Formula & Symmetry & Theory & Mean atomic volume [Å3/atom] \\
\hline
NiCoTe3 & Cmc21 & r2SCAN+rVV10 & 20 \\
GaMo3N5 & Pna21 & r2SCAN & 11 \\